With HSE06 ΔSCF on r2SCAN+rVV10 geometries, we obtain for an F atom (bonded to C, and to Hf of the surface) of intact adsorbed CHF3 on fluorinated monoclinic HfO2(001), with 7.6 bridging F per nm² (coverage 0.95 per nm²) (remark: its lab check passed, but had no case like this; one of several forms of this termination; the surface is metastable, as it has a lower form) an E_B(F 1s) (adsorbate-free surface E_vac = 0, calibrated to one experimental line) of 693.91 eV.